With RPA@PBEsol, we obtain for ScHfRuFe (F-43m) (remark: doubtful: it includes the strain energy of another functional's geometry) an energy of formation of -0.42 eV per atom.